Calculated properties

When R3m InGaZnO4 with W substituted for 6.25% of the Zn atoms (7.7×10²⁰ cm⁻³) (Ga–Zn layer-segregated crystal, periodically repeated neutral dopant, fixed undoped r2SCAN cell, 3m-symmetric site, no spin–orbit coupling) is calculated with r2SCAN meta-GGA (remark: not checked against measurements), the W contribution to the conduction band minimum is 0.5 % and the Ec(minority spin) − Ec(majority spin) is 0.021 eV.